When sodium nickel oxide (Na4NiO3) (Cc, no. 9) (element: Ni) is calculated with harmonic phonons (r²SCAN+U, with PBEsol+U's Born charges), the one-dimensional root-mean-square displacement of nickel at 0 K from r2SCAN+U is 0.0471 Å and the one-dimensional root-mean-square displacement of nickel at 298 K from r2SCAN+U is 0.103 Å.